First-principles data

## non-crystalline HfO2 carrying 6.7 OH per nm² of surface, N atom (in C12H33HfN4; bonded to H, 2 C and Hf) of reacted Hf(NEtMe)4 (turned into C12H33HfN4 (with H from the slab, on O)), at a coverage of 0.42/nm²
r²SCAN ΔSCF on r²SCAN+rVV10 geometries results
remark: not checked against measurements; one small patch, and a learned potential made the glass; other products may be lower
ΔBE(N 1s) relative to N bonded to 2 C and 1 Hf in Hf(NEtMe)4(g): 1.26 eV
N 1s initial-state shift vs. N bonded to 2 C and Hf in TEMAHf vapor: 1.46 eV
final-state term ΔE_final of the N 1s binding-energy shift from N with 2 C and one Hf as nearest neighbours in Hf(NEtMe)4 vapour: -0.20 eV